When a Ga atom (neighbours O at 1.84, 1.88 and 1.88 Å; H at 1.63 Å; nearest metal In at 3.01 Å; 1.62 Å from the defect) at an O vacancy holding two H (charge +2; as one H on metal and a hydroxyl; the missing O was bonded to 1 In, 1 Ga and 1 Zn; nearest metals Ga at 1.6 Å, Zn at 2.0 Å, Zn at 3.0 Å, In at 3.0 Å and In at 3.6 Å) in amorphous InGaZnO4 of low density (5.24 g/cm³) is calculated with HSE06 ΔSCF on r2SCAN geometries (remark: not checked against measurements; a learned potential made the glass; without the cell's charged background, about 0.2 eV higher per unit of positive charge), the Ga 2p core-level binding energy shift relative to the Ga average in the defect-free film is 0.32 eV.